Simulation summary

formula & space group & system & theory & remark & result \\
\hline
h-BN & - & B-site Si neighboring B-site Si, at the measured lattice, charge +1, spin 1/2, about C1 symmetry, nucleus: N with 3 B at 1.44 to 1.45 Å, 3.77 Å from the atom with the most spin & r²SCAN on HSE06 geometries & in a test radical the isotropic part was over 25% off the all-electron value & isotropic ¹⁴N hfcc 2.23 MHz; dipolar hyperfine coupling T of ¹⁴N (A∥ = A_iso + 2T) 0.45 MHz \\
AlN & - & Al-site Zr neighboring a N-site vacancy, charge 0, spin 1, about Cs symmetry, nucleus: N with 4 Al at 1.87 to 1.91 Å, 3.56 Å from the atom with the most spin, mean of 2 alike & PBEsol on HSE06 geometries & - & isotropic ¹⁴N hfcc 8.15 MHz; dipolar hyperfine coupling T of ¹⁴N (A∥ = A_iso + 2T) 1.36 MHz; Voronoi spin population of the atom 0.060 electrons \\
wurtzite GaN & P63mc & Al on Ga's site next to Mg on Ga's site, charge 0, spin 1/2, about C1 symmetry, nucleus: N with 3 Ga at 1.90 to 1.91 Å and 1 Mg at 2.05 Å, with the most spin & r²SCAN on HSE06 geometries & may not be the lowest state of this charge; not fully relaxed; the cell is far too small for this state; in a test radical the isotropic part was over 25% off the all-electron value & isotropic ¹⁴N hfcc 2.49 MHz; dipolar hyperfine coupling T of ¹⁴N (A∥ = A_iso + 2T) 2.40 MHz \\